boron monoselenide (BSe), two-dimensional (2D) nanosheet, 180°-twisted bilayer, Se-on-B stacking / HSE06+D3 / ionisation energy 6.02 eV
MgCaSbI, two-dimensional (2D) nanosheet, two monolayers in the same orientation, iodine above calcium / r2SCAN+D3(BJ) / ionisation energy 5.44 eV
LaFI2, two-dimensional (2D) nanosheet / HSE12 / ionisation energy 7.39 eV
Ca2In2S5, sheet, two layers, parallel, S over S / r2SCAN+D3(BJ) / ionisation energy 5.88 eV
VSe2H, two-dimensional (2D) nanosheet / HSE06+D3 / ionisation energy 6.33 eV
ordered GaTe0.5Se0.5, two-dimensional (2D) nanosheet, 180°-twisted bilayer, Se-on-Te stacking / r2SCAN+D3(BJ) (remark: doubtful) / ionisation energy 4.97 eV
ZrSeHI, sheet, two layers, turned 180°, Se over H / HLE17 (remark: doubtful) / ionisation energy 4.49 eV
In2SeS, sheet, two layers, parallel, S over a hollow / DFT (LDA) (remark: doubtful) / ionisation energy 5.82 eV